optB88-vdW gives Al8CoRh7 (No. 65) (intermediate pair configuration) (remark: doubtful: it includes the strain energy of another functional's geometry) a pair interaction energy (negative = attractive) of -0.005 eV.
HSE06 gives As2Mg2Sc (No. 164) an electronic DOS in a window of about ±0.4 eV centered on the Fermi energy of 0.359 states/eV per atom.